With ωB97M-V//ωB97X-D3(BJ), we obtain for the product complex of the gas-phase ligand exchange WOF4 + Zn(C2H5)2 → WO(C2H5)F3 + Zn(C2H5)F (singlet) (remark: not checked against measurements) an enthalpy at 298 K relative to the separated reactants of -95.9 kJ/mol.